Computed values

Crystal & Functional & Energy change in the hop [eV] & Migration barrier [eV] \\
\hline
C migration along the CH$_{2}$–Si⁴⁺–CH$_{2}$ path (each CH$_{2}$ replacing O) at the Si(110)/SiO$_{2}$ interface (model D, around site 29, Si–O–Si angles of 158° and 144°) & r2SCAN (CP2K, on a learned potential's structure) & -0.246 & 3.60 \\